| Compound | Space group | Case | Theory | Remark | Result |
|---|---|---|---|---|---|
| SnPt3SSe7 | P3m1 | - | GFN1-xTB (tight binding) | - | density of electronic states g(E) within roughly 0.4 eV on either side of the Fermi level 0.438 states/eV per atom |
| ordered In0.5Sc0.5N | P3m1 | +1% biaxial strain in the (0001) plane | DFT (PBEsol) | - | a-axis length 3.571 angstrom; c-axis length 5.383 angstrom; density 5.246 g/cm^3; average distance from each atom to its closest neighbor 2.116 angstrom; shortest center-to-vertex distance in the N coordination polyhedron 2.096 angstrom; longest center-to-vertex distance in the N coordination polyhedron 2.183 angstrom |
| KCdBi | P4/nmm | on the lattice of KMgBi | DFT (PBEsol) | - | average distance from each atom to its closest neighbor 3.212 angstrom; average nearest-neighbor distance at the 4-coordinate Cd site 3.026 angstrom |
| CoAu2CuSn4 | P2/m | - | SevenNet-l3i5 (machine-learned potential) | - | formation enthalpy -0.12 eV/atom |
| MgZnO2 | P3m1 | -1.2% biaxial strain in the (0001) plane | AM05 | - | hole eff. mass (directional harmonic avg.) 0.847 m_0; strain energy Es 2.934 meV per atom; average in-plane stress (tensile positive) -3.089 GPa |
| Ti2Sn3O10 | Cmmm | - | DFT (PBE) | - | hole eff. mass (directional harmonic avg.) 1.706 m_0 |
| ordered Al0.75In0.25P | P-43m | - | HSEsol | - | calculated electronic band gap 2.33 eV |
| Ga2AlP3 | P3m1 | - | CHGNet 0.3.0 (machine-learned potential) | without LO-TO splitting | ω_max(Γ) 274 cm^-1 |
| La2TiCoO6 | Fm-3m | - | DFT (r2SCAN) | - | density 6.668 g/cm^3; average distance from each atom to its closest neighbor 2.100 angstrom; a-axis length 7.823 angstrom; average nearest-neighbor distance at the 6-coordinate Co site 1.985 angstrom |
| SiSb2 | Pa-3 | - | DFT (PBEsol) | - | lowest q = 0 optical phonon frequency ν_opt (minus sign if imaginary) 55.45 cm^-1 |
| Al3Se2S | Cm | - | PBEsol+D3(BJ) | - | calculated smallest direct gap 1.313 eV |
| VCrH | Cm | +4.5% biaxial strain in the (001) plane, other dimensions held | DFT (PBE) | - | density of electronic states g(E) within roughly 0.2 eV on either side of the Fermi level 0.670 states/eV per atom; Fermi-surface average of vF 2.698 10⁵ m/s; strain energy Es 46.83 meV per atom; average in-plane stress (tensile positive) 16.84 GPa |
| LiCdF3 | Pm-3m | - | DFT (PBEsol) | doubtful | hole eff. mass (directional harmonic avg.) 0.973 m_0 |
| MoW3S6Se2 | Cm | -1.6% uniaxial strain along [001] | PET-OMAD-S+D3(BJ) (machine-learned potential) | - | strain energy Es 3.184 meV per atom; uniaxial stress (tension positive) -3.739 GPa |
| Ni3MgO4 | Pm-3n | - | DFT (PBE) | - | density of electronic states g(E) within roughly 0.4 eV on either side of the Fermi level 0.334 states/eV per atom; GH 72.32 GPa; E_Hill 192.9 GPa; stiffness matrix element C11 358.1 GPa; stiffness matrix element C12 111.5 GPa; stiffness matrix element C44 49.83 GPa |
| Ga2PAs | P3m1 | on the lattice of Al2PAs | DFT (PBEsol) | - | GH 46.64 GPa; E_Hill 115.1 GPa; stiffness matrix element C11 139.9 GPa; stiffness matrix element C12 44.39 GPa; stiffness matrix element C13 28.98 GPa |